DFT results

- RhB [P63/mmc], (10-10) surface, 11.6 Å film: GGA-PBEsol surface formation energy 2.75 J/m²
- (110)-oriented MgAg₈In₂ surface [C2/m], 8.1 Å film: PET-OMat-S (machine-learned potential) surface formation energy 0.84 J/m²
- Y5ZrSb6 [C2/m], (010) surface, 19.3 Å film: HSEsol (remark: doubtful: it includes the strain energy of another functional's geometry) surface formation energy 1.18 J/m²
- (001)-oriented CuMnBiSe₃ surface [P2₁/m], 16.5 Å film: HSE (remark: not the ground state) surface formation energy 0.43 J/m²
- (100)-oriented Nb₈Co surface [I4/mmm], 14.4 Å film: HISS (remark: doubtful: it includes the strain energy of another functional's geometry) surface formation energy 1.86 J/m²
- (100)-oriented BaRhIrSn₂ surface [I4̄m2], 6.7 Å film: PET-OMat-S (machine-learned potential) surface formation energy 0.85 J/m²
- (0001)-oriented Ag₈Cu surface [R3̄], 20.8 Å film: GGA-PBEsol surface formation energy 0.99 J/m²
- (101)-oriented eta-manganese(II) nitride surface [I4/mmm], 5.4 Å film: PET-OMat-S (machine-learned potential) (remark: not the ground state) surface formation energy 1.49 J/m²
- IrCo5 [P-62m], (10-10) surface, 7.5 Å film: r²SCAN surface formation energy 2.30 J/m²
- (010)-oriented ZnInNO surface [Pmc2₁], 11.6 Å film: r²SCAN surface formation energy 1.72 J/m²
- (101̄1)-oriented HfV₆Sn₆ surface [P6/mmm], 12.4 Å film: HSE (remark: doubtful: it includes the strain energy of another functional's geometry) surface formation energy 1.61 J/m²
- (110)-oriented RhAu₄ surface [I4/m], 13.5 Å film: PET-OMat-S (machine-learned potential) surface formation energy 1.03 J/m²